With r2SCAN+rVV10, we obtain for orthorhombic LiMg4Pd4GeSb3 (Pmm2, #25) a width of the hyperbolic range of photon energy of 0.00 eV, a chroma C* of 6, a lightness L* of 66, a redness a* of 3, a yellowness b* of -5 and a least plasma energy over polarisations of 2.11 eV.
With DFT-r2SCAN, we obtain for monoclinic Ru8Ga4Sn9 (C2/c, #15) a formation energy of -0.21 eV/atom.
With the Bethe-Salpeter equation (on r2SCAN's bands), we obtain for Sr2CuO2Cl (R-3m) a binding energy of the lowest singlet exciton by the Bethe-Salpeter equation of 1.345 eV, a height of the first bright exciton above the lowest singlet of 65 meV, a separation of the lowest singlet from the first that isn't dark of 65 meV, a total oscillator strength of the first bright exciton of 0.13 per nm³, a best-polarised oscillator strength of the first bright exciton of 0.2 per nm³ and a height of the lowest singlet exciton above the lowest triplet of 325.6 meV.
With DFT-HSE06, we obtain for zinc-blende cadmium(II) selenide a calculated least direct gap of 1.47 eV, a density of 5.48 g/cm³ and an energy above competing phases of -432 meV/atom. Experiment gives it a band gap of 1.7 eV (sphalerite, 300 K, direct) and a density of 5.655 g/cm³ (zincblende, 300 K).
Calculations on WMoTe4 (P-6m2) (carriers: holes) with full matrix elements in PBEsol, on HSE06's bands yield a hole mobility from full matrix elements of 780 cm²/(V s).
Calculations on triclinic (NOF2)(BF4) (P1, #1) with DFT-HSE06 yield a calculated band gap of 4.06 eV.
With DFT-HSE06, we obtain for rhombohedral CaNiO2 (R-3m, #166) a frequency of the strongest Raman line in HSE06 of 355 cm⁻¹, a scattering efficiency of the strongest Raman line above 50 cm⁻¹ in HSE06 of 23.4 10⁻⁹ per cm and steradian, a scattering efficiency of all the Raman lines above 50 cm⁻¹, longitudinal ones aside, in HSE06 of 26.5 10⁻⁹ per cm and steradian, a share of the strongest Raman line in the spectrum's area, in HSE06 of 88 % and a highest vibration at Γ, without the longitudinal shift, in HSE06 of 524 cm⁻¹.
With r2SCAN+rVV10, we obtain for orthorhombic Ta3W2Sb (Pmm2, #25) a bulk modulus of 233 GPa.